wurtzite aluminum nitride, Os_Al, charge 0, spin 1/2, about Cs symmetry, nucleus: Al with 4 N at 1.85 to 1.89 Å, 3.26 Å from the atom with the most spin, mean of 2 alike / PBEsol on HSE06 geometries / quadrupole coupling eQVzz/h of ²⁷Al -2.37 MHz / net spin on the atom (in its Voronoi cell) 0.022 electrons